Calculated properties

Formula & Case & Theory & Remark & ΔQ (0/-1) [amu^½ Å] & max. atomic displacement, 0/-1 [angstrom] \\
\hline
monoclinic HfO2 & point defect Au_i, net spin 1 μB at charge 0 and 0 μB at charge -1 & HISS & one charge is never the lowest (negative U) & 9.57 & 1.03 \\